Simulation summary

Crystal, System, Functional, Remark, Result
clean Ni(111), "surface Ni atom (bonded to 9 Ni, and to C of the adsorbate; 0.1 Å above the adsorbate-free surface's top heavy atom; one of 4 alike) beside the adsorbed product of the step CoCp(CO)2 → Co(C5H5)(CO)* + CO*, θ = 1.20 nm⁻²", r2SCAN on r2SCAN+rVV10 geometries, the product may have lower forms, ground-state Bader charge of Ni 0.10 e; q_Bader(Ni) with the core hole (hole charge included) 0.26 e; spin magnetic moment localised on the nickel site in the ground state (GS) 0.41 μ_B; spin moment on the nickel atom in the core-hole final state -0.04 μ_B; peak-to-peak variation of the initial-state nickel 2p3/2 shift among like atoms 0.09 eV
an extra Ni atom in amorphous ZrO2, "charge +1, mean over cells' lowest sites", r2SCAN meta-GGA, a learned potential made the glass, atoms-in-molecules (AIM) charge on Ni 0.79 e; total magnetization 1 μ_B
"bare NiSi(010), in the setting Pnma, whose b is the shortest axis", "surface Ni atom (bonded to 4 Si, and to O of the adsorbate; 0.2 Å above the adsorbate-free surface's top heavy atom) beside intact adsorbed Ti(OiPr)4, coverage 0.44 per nm²", r2SCAN on r2SCAN+rVV10 geometries, "the thin slab distorts; the surface is metastable, as it has a lower form; partly dissociated, with a bond stretched by over 18%", ground-state Bader charge of Ni -0.31 e; q_Bader(Ni) with the core hole (hole charge included) 0.04 e